Calculated properties

Q: What does r²SCAN+rVV10 give for GeMoSe5 [R3m]?
A: The calculated density is 6.14 g/cm^3, the E_hull (compound itself excluded from the hull) is 330 meV/atom, the cohesive energy (E_coh) is 3.49 eV per atom and the DOS at E_F is 0.27 per eV per atom.